Simulation summary

fully quasi-harmonic phonons in HSE06 (with r2SCAN's k-mesh correction) predicts that rocksalt scandium nitride has a directionally averaged coefficient of linear thermal expansion at 300 K from HSE06 within the full quasiharmonic approximation of 8.1 ×10⁻⁶ K⁻¹. As measured, it has a linear thermal expansion coefficient of 8.1 10⁻⁶/K (Debye-Scherrer X-ray diffraction).
fully quasi-harmonic phonons in HSE06 (with r2SCAN's k-mesh correction) gives MgHf3N4 (Pm-3m) a directionally averaged coefficient of linear thermal expansion at 300 K from HSE06 within the full quasiharmonic approximation of 6.6 ×10⁻⁶ K⁻¹.
fully quasi-harmonic phonons in HSE06 (with r2SCAN's k-mesh correction) predicts that CdSb-type zinc monoarsenide has a directionally averaged coefficient of linear thermal expansion at 300 K from HSE06 within the full quasiharmonic approximation of 12.2 ×10⁻⁶ K⁻¹.
fully quasi-harmonic phonons in HSE06 (with r2SCAN's k-mesh correction) predicts that B1 barium oxide has a directionally averaged coefficient of linear thermal expansion at 300 K from HSE06 within the full quasiharmonic approximation of 19.5 ×10⁻⁶ K⁻¹. Measurements on it find a linear thermal expansion coefficient of 17.8 10⁻⁶/K (B1, 293 to 1148 K).